First-principles data

We ran DFT-PBEsol on monoclinic AlAs₃Ga₄NP (space group #8) and found that its mean atomic volume is 19.5 Å³/atom.
We ran DFT (r2SCAN) on tetragonal BGaLi₂S₄ (space group #82) (lattice parameters set to Li₂ScBS₄ values) (remark: without LO-TO splitting) and found that its maximum zone-center phonon frequency (no LO-TO splitting) is 564 cm⁻¹.